Within transition-state theory on optB88-vdW//r²SCAN+rVV10, the reaction Mo(cht)(CO)3 → Mo(cht)(CO)2* + CO (Mo(cht)(CO)3 = tricarbonyl(cycloheptatriene)molybdenum) at a full inhibitor layer of (dimethylamino)trimethylsilane (bound by SiMe3(NMe2) + H* → SiC3H9* + C2H7N; 2.8 per nm²), less one molecule per cell, on amorphous SiO2 with 4.1 OH per nm² (1.45 nm² cell, gas at 10 Pa) (remark: not checked against measurements; from a constrained structure, not a true saddle; one patch of a glass that a learned potential made; the slab has a lower form; with estimated vibrations) is found to have an Arrhenius activation energy E<sub>a</sub> with the adsorbed state as initial state, T = 250 °C of 2.00 eV, a log k (base 10, k in s⁻¹) for the surface reaction from the adsorbed state at 250 °C of -6.5, a log10 of the rate constant of the reverse reaction in s⁻¹ at 250 °C of 6.8 and a lg of the reactive collision probability at the surface at 250 °C of -15.9.

the gas-phase protolysis RuCp2 + N2H4 → Ru(NH2NH)Cp + CpH was studied in r²SCAN-D4//ωB97X-D3(BJ) (remark: the same calculation in ωB97M-V missed its lab check on transition metals' reaction enthalpies), where its enthalpy of reaction at 298 K equals 217.1 kJ/mol.

The reaction MoOCl4 → MoCl4* + O* at a full inhibitor layer of aniline (bound by aniline → C6H6N* + ½ H2; 2.6 per nm²) on clean Mo(110) (10 Pa gas pressure, 1.54 nm² cell) was studied in transition-state theory on rev-vdW-DF2//r²SCAN+rVV10 (remark: not checked against measurements; each molecule is taken to wait as the bound ion; from a constrained structure, not a true saddle; the adsorbed precursor is ionized, so this holds only at about one per cell; with estimated vibrations), where its Arrhenius activation energy E<sub>a</sub> with the adsorbed state as initial state, T = 400 °C equals 1.71 eV, its log k (base 10, k in s⁻¹) for the surface reaction from the adsorbed state at 400 °C equals -0.6 and its log10 of the one-way (forward) rate per site in s⁻¹ at 400 °C, with no reverse reaction equals -0.6.

Within optB88-vdW//rev-vdW-DF2, the loss of one F atom from adsorbed BHF to the Ir(211) surface, leaving BH* and F* (remark: the same calculation in rev-vdW-DF2 missed its lab check) is found to have a barrier height from the adsorbed reactant to the transition state of 0.89 eV.

Within CCSD(T) with measured sublimation enthalpies, the reaction RhCp(CO)2(g) + 1/2 H2(g) → Rh(s) + CpH(g) + 2 CO(g) is found to have a change in enthalpy on reaction, ΔH, at 298 K of 0.73 eV.

Within RPBE ΔSCF on r²SCAN+rVV10 geometries, a C atom (in C5MoO5; bonded to O and Mo, and to 3 W of the surface; one of 2 alike) of reacted Mo(CO)6 (split into C5MoO5 (on W) and CO (on W)) on clean W(110) (coverage = 0.88/nm2) (remark: its lab check passed, but had no case like this; other products may be lower) is found to have a C 1s binding energy (referenced to the Fermi level, calibrated to one measured line) of 284.44 eV.

the reaction Ru(PhEt)(chd)* → Ru(chd)* + PhEt* on Ru(0001) precovered with 0.6 PhEt per nm² (1.59 nm² cell, PhEt: ethylbenzene, chd: 1,3-cyclohexadiene) was studied in RPBE//rev-vdW-DF2 (remark: any barrier to entering the layer is left out; DFT didn't follow the whole path), where its apparent activation barrier, referenced to the gas-phase reactant equals 2.14 eV.

Within ωB97M-V/C-PCM//B3LYP-D4, Si-Si scission by HF(aq) (Si model cluster: SiH<sub>2</sub>(OH)-SiH(SiH<sub>3</sub>)<sub>2</sub>) (extra explicit waters: 3, etchant: 1 M, mechanism: associative) (remark: this method missed its lab check; the change with temperature is unreliable) is found to have a per-bond log10 TST rate (rate in s⁻¹) for 1 M etchant at T = 80 °C of 0.0.

The 36 In atoms in amorphous In-Ga-Zn oxide (In:Ga:Zn = 2:1:1) (defect-free, quenched sample 2) was studied in LAK on r²SCAN geometries (remark: such values missed their lab check, which had only other elements; a learned potential made the glass), where its ¹¹⁵In C_Q magnitude averaged over all sites equals 193 MHz, its ⟨abs(C_Q)⟩ of ¹¹⁵In over the 16 sites with 5 In–O bonds each equals 203 MHz and its ⟨abs(C_Q)⟩ of ¹¹⁵In over the 18 sites with 6 In–O bonds each equals 182 MHz.

Within harmonic transition-state theory on rev-vdW-DF2, cleavage of nitrogen from surface-bound CH<sub>3</sub>C(CH<sub>2</sub>)(CH<sub>3</sub>)N, with CH<sub>3</sub>C(CH<sub>2</sub>)CH<sub>3</sub> and N both staying adsorbed, on tetragonal WSi<sub>2</sub>(112) terminated by silicon (remark: this method missed its lab check on barriers) is found to have a log10 of the forward rate constant in s⁻¹ at 200 °C of 7.0, a log10 of the forward rate constant in s⁻¹ at 300 °C of 8.3, a log10 of the forward rate constant in s⁻¹ at 400 °C of 9.1 and a common logarithm of the rate constant of the back reaction in s⁻¹ per site, at 300 °C and unit coverages of 8.4.

the loss of one H atom from adsorbed CHCHC(CHC)CHCH to the Co(0001) surface, leaving CHCHC(CHC)CHC* and H* was studied in optB88-vdW//rev-vdW-DF2 (remark: not checked against measurements), where its ΔE<sub>rxn</sub> (species adsorbed separately) equals 0.01 eV.

one Li atom on free-standing pristine monolayer 1H-MoS<sub>2</sub>, at 2% biaxial tension (where the atom settles on the sheet) was studied in r²SCAN+rVV10 (remark: this method missed its lab check), where its distance of the atom from the monolayer mid-plane equals 3.00 angstrom.

Within ωB97M-V/SMD//B3LYP-D4, the aqueous oxidation of the Si-As bond of Si(OH)3-AsH2 (a cluster model of arsenic-doped silicon) by peracetic acid (extra explicit H2O: 3, etchant: 1 mol/L, reaction type: multistep oxidation) (remark: this method missed its lab check; B3LYP-D4 and ωB97M-V disagree, so the saddle may be misplaced) is found to have an effective activation Gibbs energy at 25 °C (maximum rise above the lowest preceding minimum, reactants included) of 88.1 kJ/mol, a per-bond log10 TST rate (rate in s⁻¹) for 1 M etchant at T = 25 °C of -2.6 and a log10 of the dilute-limit bimolecular TST rate constant per bond in M⁻¹ s⁻¹ at 25 °C of -2.6.

An In atom (with a share of the trapped electrons; neighbours O at 2.06, 2.15 and 2.17 Å; nearest metal In at 2.78 Å; 2.25 Å from the defect) at interstitial H (charge -1; as a hydroxyl; nearest metals In at 2.3 Å, In at 2.7 Å, Zn at 2.8 Å, In at 2.8 Å and Zn at 3.0 Å) in amorphous In-Zn-O with In:Zn = 1:1 was studied in LAK ΔSCF on r²SCAN geometries (remark: not checked against measurements; a learned potential made the glass; it may ionize in a larger cell; metals trap two of the electrons, and in HSE06 such forms are almost never as stable as charge +1; includes a lasting rearrangement of the glass; without the cell's charged background, about 0.2 eV higher per unit of positive charge), where its XPS chemical shift ΔE<sub>b</sub> of the In 3d level relative to its mean in the defect-free film equals -0.20 eV.

a pair of neutral Mg and La atoms in vacuum (lowest state found, E(AB) − E(A) − E(B)) was studied in scalar-relativistic r²SCAN (remark: not checked against measurements), where its energy relative to the separated atoms at R = 0.6 Å equals 727.9 eV, its energy relative to the separated atoms at R = 0.7 Å equals 439.8 eV and its energy relative to the separated atoms at R = 0.8 Å equals 271.3 eV.

trisilicon tetranitride (Si<sub>3</sub>N<sub>4</sub>) (P6<sub>3</sub>/m) (β-Si<sub>3</sub>N<sub>4</sub> structure, (10-10)[-12-10] shear, other stress components relaxed) was studied in r2SCAN meta-GGA, where its strain energy at 1.4% shear strain equals 0.8 meV/atom, its strain energy at 3.5% shear strain equals 4.8 meV/atom, its strain energy at 7% shear strain equals 18.9 meV/atom, its strain energy at 10.5% shear strain equals 42.3 meV/atom, its strain energy at 14% shear strain equals 74.5 meV/atom and its strain energy at 17.5% shear strain equals 115.7 meV/atom.